Within r²SCAN, AuNi4Ti (F-43m) is found to have a unit-cell parameter a of 6.644 angstrom.
A (10-10)-oriented surface of Zn3CuSc3Si2 (P-62m) (film 22.1 angstroms in thickness) was studied in BEEF-vdW (remark: doubtful: it includes the strain energy of another functional's geometry), where its surface energy equals 1.6 J/m².